compound & case & theory & remark & lower limit of log10 of the uptake rate on TiN(100) over that on Al2O3 (550 °C) & upper limit of log10 of the uptake rate on TiN(100) over that on Al2O3 (550 °C) \\
\hline
bare TiN(100) versus amorphous Al2O3 with 7.2 OH per nm² & initial uptake of MoOCl4 after the inhibitor pyridine (100 Pa; a layer with a one-molecule gap in each cell wherever it stays), precursor at 10 Pa & transition-state theory on optB88-vdW//r2SCAN+rVV10 (no better than guessing on published processes) & r2SCAN+rVV10 missed its lab check on sticking probabilities; first steps on ideal surfaces, not a film's selectivity; one patch of a glass that a learned potential made; the limits are for a further step that takes 1 s or no time; the slab has a lower form; this approach missed its lab check on selectivity; uptake on TiN(100) may be too high & -4.2 & 0.0 \\